First-principles data

| formula | symmetry | system | measured | functional | remark | formation enthalpy [eV atom⁻¹] |
|---|---|---|---|---|---|---|
| LaCuHgAu | C2/m | 2 + 2 superlattice | - | r²SCAN+SOC | doubtful: it includes the strain energy of another functional's geometry | -0.5 |
| HfTiFe8Zn2 | P-4m2 | 2 + 2 superlattice | - | SevenNet-l3i5 (machine-learned potential) | - | -0.2 |
| Mg2SnGeO6 | C2/m | 1 + 1 superlattice | - | MACE-MPA-0+D3(BJ) (machine-learned potential) | - | -2.2 |
| LiPd2 | Fd-3m | - | - | LDA | doubtful: it includes the strain energy of another functional's geometry | -0.2 |
| AuAlZn | P4/mmm | 4 + 4 superlattice | - | optPBE-vdW | - | -0.3 |
| IrPtSi2 | Pmc21 | 1 + 1 superlattice | - | vdW-DF-cx | doubtful: it includes the strain energy of another functional's geometry | -0.7 |
| Cr4CoNiB4 | Pmmn | 2 + 2 superlattice | - | r²SCAN | - | -0.2 |
| MgAsP | I212121 | 1 + 1 superlattice | - | LDA | doubtful: it includes the strain energy of another functional's geometry | -0.3 |
| YNi4In | F-43m | - | - | MS-B86bl | doubtful: it includes the strain energy of another functional's geometry | -0.4 |
| MgCoPtSi2 | C2/m | 1 + 1 superlattice | - | PBEsol | - | -0.5 |
| FeN2 | Pnnm | - | - | HSE06 | - | 0.5 |
| Hf2TaWSi2 | Pmn21 | 2 + 2 superlattice | - | PET-OMat-S (machine-learned potential) | - | -0.7 |
| tetragonal BaO2 | - | - | formation enthalpy -151.9 kcal/mol (single crystal, 298 K) | PBEsol | - | -1.9 |
| TiNbC | P-3m1 | 2 + 2 superlattice | - | HSE06 | - | -0.7 |
| SrCuSi2 | Cmcm | - | - | r²SCAN+D4 | - | -0.4 |
| CsScCdS3 | Cmcm | - | - | PET-OMat-S (machine-learned potential) | - | -1.3 |
| Hf2RhAu3 | P4mm | - | - | r²SCAN | - | -0.7 |
| Ti3Si | Pmmn | - | - | PBEsol | - | -0.5 |
| Ti2CdAu | P21/m | 4 + 4 superlattice | - | r²SCAN | - | -0.2 |
| LaAu4In | F-43m | - | - | r²SCAN | - | -0.5 |
| Ca2ZnCdP2 | P2/m | 2 + 2 superlattice | - | PET-OMat-S (machine-learned potential) | - | -0.7 |
| Fe4Ni2AlGa | P-4m2 | 1 + 1 superlattice | - | PET-OMat-S (machine-learned potential) | - | -0.2 |
| ordered NbSe0.5S0.5 | Pmm2 | 3 + 3 superlattice | - | PBEsol | - | -0.9 |
| InBiTe2 | R-3m | - | - | PET-OMAD-S+D3(BJ) (machine-learned potential) | - | -0.2 |